Computed values

ZrSiS [P4/nmm, no. 129], pressurized to 6 GPa by CHGNet 0.3.0 (machine-learned potential) -> min. optical phonon freq. at Γ (imag. as negative) 95.82 cm⁻¹